{"compound": "the reaction Rh(acac)(cod)* → Rh(CH3C(O)CHC(CH2)O)(cod)* + H* on Rh(111) precovered with 10.2 Si per nm²", "system": "1.57 nm² cell, acac: acetylacetonate, cod: 1,5-cyclooctadiene", "method": "r²SCAN+rVV10//rev-vdW-DF2", "remark": "the same calculation in rev-vdW-DF2 missed its lab check on clean surfaces' barriers; the barrier may be far too high, as the path may not begin at the reactant's lowest pose; only an estimate, as no saddle converged; the slab's lower magnetic state isn't used; it binds differently on the clean surface", "difference in gas-referenced transition-state energy between the covered and clean surfaces (covered − clean) [eV]": -0.04}
{"compound": "the reaction Ru(EtCp)2* → Ru(cyclo[C(CHCH3)CHCHCHCH])(EtCp)* + H* on Ru(0001) precovered with 3.8 NH per nm²", "system": "1.59 nm² cell", "method": "RPBE//rev-vdW-DF2", "difference in gas-referenced transition-state energy between the covered and clean surfaces (covered − clean) [eV]": 0.77}
{"compound": "reaction Mo(cyclo[CCHCHCHCHCH])* → Mo* + cyclo[CCHCHCHCHCH]* on Mo(321) precovered with 7.2 C per nm²", "system": "1.11 nm² cell", "method": "rev-vdW-DF2", "remark": "this method missed its lab check on clean surfaces' barriers; the barrier may be far too high, as the path may not begin at the reactant's lowest pose; the surface itself rearranges", "difference in gas-referenced transition-state energy between the covered and clean surfaces (covered − clean) [eV]": -0.18}
{"compound": "the reaction H2* → 2 H* on Ir(111) precovered with 2.5 (EtCp) per nm²", "system": "1.61 nm² cell", "method": "optB88-vdW//rev-vdW-DF2", "remark": "the same calculation in rev-vdW-DF2 missed its lab check on clean surfaces' barriers; the saddle is mainly another motion than the bond's breaking; the clean surface's cell may differ in width; the clean surface's value is doubtful", "difference in gas-referenced transition-state energy between the covered and clean surfaces (covered − clean) [eV]": 0.35}
{"compound": "reaction N2* → 2 N* on Co/Si-terminated CoSi(100) precovered with 15.4 Si per nm²", "system": "1.17 nm² cell", "method": "RPBE//rev-vdW-DF2", "remark": "the surface itself rearranges; it binds differently on the clean surface", "difference in gas-referenced transition-state energy between the covered and clean surfaces (covered − clean) [eV]": -0.80}
{"compound": "MoO₂* dissociation to MoO* + O* over O-precovered (12.1 nm⁻²), Si-terminated tetragonal MoSi₂(112)", "system": "1.24 nm² cell", "method": "optB88-vdW//rev-vdW-DF2", "remark": "the same calculation in rev-vdW-DF2 missed its lab check on clean surfaces' barriers; the layer has a lower arrangement that the search missed; the surface itself rearranges; the layer rearranges into a higher form than its reference, and a lower one may exist; may include a further rebuilding of the surface; the clean surface was searched harder than the layer", "difference in gas-referenced transition-state energy between the covered and clean surfaces (covered − clean) [eV]": 1.69}
{"compound": "reaction Al(C2H5)3* → Al(C2H5)2* + C2H5* on Al-terminated RuAl(100) precovered with 4.7 C2H5 per nm²", "system": "1.07 nm² cell", "method": "optB88-vdW//rev-vdW-DF2", "remark": "the same calculation in rev-vdW-DF2 missed its lab check on clean surfaces' barriers; the barrier may be too high, as the path starts above the reactants' lowest state; the layer rearranges into a higher form than its reference, and a lower one may exist; it binds differently on the clean surface", "difference in gas-referenced transition-state energy between the covered and clean surfaces (covered − clean) [eV]": 1.70}
{"compound": "reaction AlH3(N(CH3)3)* → AlH2(N(CH3)3)* + H* on Al-terminated θ-CuAl2(001) precovered with 8.2 Cl per nm²", "system": "1.46 nm² cell", "method": "RPBE//rev-vdW-DF2", "remark": "the saddle has no imaginary mode on a rigid slab; the surface itself rearranges; the layer rearranges into a higher form than its reference, and a lower one may exist; it binds differently on the clean surface", "difference in gas-referenced transition-state energy between the covered and clean surfaces (covered − clean) [eV]": 0.25}
{"compound": "dissociation of adsorbed Co(CO)₃(NO) into adsorbed Co(CO)₃ and NO on the Si-terminated CoSi₂(111) surface precovered with 16.1 silicon atoms per nm²", "system": "1.12 nm² cell", "method": "r²SCAN+rVV10//rev-vdW-DF2", "remark": "the same calculation in rev-vdW-DF2 missed its lab check on clean surfaces' barriers; the clean surface's value is doubtful; it binds differently on the clean surface", "difference in gas-referenced transition-state energy between the covered and clean surfaces (covered − clean) [eV]": 0.05}
{"compound": "surface reaction SiH₄* → SiH₃* + H* on the silicon-terminated (111) face of C54-phase TiSi₂ at an initial CH₃CH(CH₃)O coverage of 4.4 per nm²", "system": "1.36 nm² cell", "method": "RPBE//rev-vdW-DF2", "remark": "the layer has a lower arrangement that the search missed; the surface itself rearranges; counts from the reactant's rearranged layer; the top may be too high, as its layer is in a higher form than the reactant's; the search may have missed a lower arrangement of the layer; the clean surface's value is doubtful; it binds differently on the clean surface", "difference in gas-referenced transition-state energy between the covered and clean surfaces (covered − clean) [eV]": 1.41}
{"compound": "the reaction Al(CH3)3* → Al(CH3)2* + CH3* on Al/Ni-terminated NiAl(110) precovered with 2.4 acac per nm²", "system": "1.64 nm² cell, acac: acetylacetonate", "method": "RPBE//rev-vdW-DF2", "remark": "the clean surface's cell may differ in width", "difference in gas-referenced transition-state energy between the covered and clean surfaces (covered − clean) [eV]": 1.24}